Ti2AlC (0001) [P63/mmc] on a Bi2OS2 (001) [P4/nmm] substrate by r²SCAN+rVV10 (remark: this method failed a lab check: work of separation) -> interfacial work of separation 3.72 J/m2
Cr2AlC (0001) [P63/mmc] on a PbTiO3 (100) [P4mm] substrate by r²SCAN+rVV10 (remark: this method failed a lab check: work of separation) -> interfacial work of separation 2.73 J/m2
ZnSiN2 (010) [Pna21] on a Ca2Al2O5 (010) [Ima2] substrate by r²SCAN+rVV10 -> interfacial work of separation 2.45 J/m2, minimum interfacial distance 1.67 angstrom, interface dipole potential 0.359 eV
MoSi2 (001) [I4/mmm] on a NaHF2 (01-12) [R-3m] substrate by r²SCAN+rVV10 (remark: this method failed a lab check: work of separation) -> interfacial work of separation 0.329 J/m2
P63/mcm Hf5Si3(10-10) on I4/mmm In(001) by r²SCAN+rVV10 -> interfacial work of separation 2.67 J/m2, minimum interfacial distance 2.67 angstrom, junction contact potential -0.335 eV
ScPO4 (110) [I41/amd] on a Ge (100) [Fd-3m] substrate by r²SCAN+rVV10 -> interfacial work of separation 0.422 J/m2, minimum interfacial distance 2.15 angstrom, interface dipole potential -0.0620 eV
I4/mmm Dy2O2Te(102) on Pnma Ca2Si(001) by r²SCAN+rVV10 -> interfacial work of separation 0.936 J/m2, minimum interfacial distance 2.26 angstrom, interface dipole potential -0.545 eV
SnWO4 (010) [Pnna] on a LaGaO3 (110) [Pnma] substrate by r²SCAN+rVV10 -> interfacial work of separation 1.04 J/m2, minimum interfacial distance 2.25 angstrom, interface dipole potential 0.225 eV